DFT results

Rh3Se8 (R-3) by DFT (r2SCAN) => Rh 4d PDOS at EF (states/eV/Rh atom) 0.47, Se 4p PDOS at EF (states/eV/Se atom) 0.16
Sn₂In₂Ba₂P (C2/m, no. 12) by DFT (r2SCAN) => calculated band-gap energy 0.00 eV
LaCaPS (R3m, no. 160) by r2SCAN+rVV10 => volume 25.7 A^3/atom
ZnCu₄Rh (C2/m, no. 12) by DFT (r2SCAN) => density of electronic states at εF 0.36 per eV per atom
SrFe₂IrO₈ (P-1, no. 2) by r2SCAN+U => density of electronic states at εF 0.065 per eV per atom
MgAg2ZnGa (P3m1) by DFT (r2SCAN) => Zn NQCC (absolute value) 18.3 MHz, highest-frequency Zn NQR line 5.50 MHz, Vzz at the Ga nucleus -7.35 ×10²¹ V/m², EFG asymmetry (Ga) 0.00, Ga NQCC (absolute value) 30.4 MHz, highest-frequency Ga NQR line 15.2 MHz
IrLaI (P-3m1, no. 164) by r2SCAN+rVV10 => imaginary dielectric function ε2 (interband only) at 0.5 eV 0.00, imaginary dielectric function ε2 (interband only) at 0.75 eV 2.2, imaginary dielectric function ε2 (interband only) at 1 eV 11, imaginary dielectric function ε2 (interband only) at 1.25 eV 15, imaginary dielectric function ε2 (interband only) at 1.5 eV 10, imaginary dielectric function ε2 (interband only) at 2 eV 8.4
Y2Cu2O2TeS (P4mm) by DFT (r2SCAN) => calculated direct gap Eg,dir with spin-orbit coupling included 1.34 eV